DFT results

Q: What does DFT (PBE) give for rhombohedral SnTiPbSrO$_{6}$ (space group R3m, #160) ([0001] axis strained uniaxially by -1.5%) (remark: doubtful)?
A: The directionally averaged hole effective mass (harmonic mean) is 1.376 m₀.